Computed values

formula; system; functional; ²⁷Al quadrupolar coupling constant [MHz]; atomic spin population (Voronoi partitioning) [electrons]
wurtzite AlN; Ga_Al-Zr_Al pair, charge 0, spin 1/2, about Cs symmetry, nucleus: Al with 4 N at 1.87 to 1.93 Å, 2.93 Å from the atom with the most spin, mean of 2 alike; r²SCAN on HSE06 geometries; -4.04; 0.022